DFT results

Task: estimate the DFT (LDA) result for Zn4NiAgGa2 [P4/mmm].
Answer: density of states within about 0.2 eV of the Fermi energy 0.344 states/eV per atom

Q: What does BEEF-vdW give for BaIr2In5 [Immm]?
A: The density of states within about 0.2 eV of the Fermi energy is 0.511 states/eV per atom.

Task: estimate the HSE03 result for Zr$_2$Ir$_2$SnAl [P$\bar{6}$m2, No. 187].
Answer: density of states within about 0.2 eV of the Fermi energy 0.473 states/eV per atom

Task: estimate the DFT-PBEsol result for MgLaNi$_4$ [F$\bar{4}$3m, No. 216].
Answer: density of states within about 0.2 eV of the Fermi energy 0.976 states/eV per atom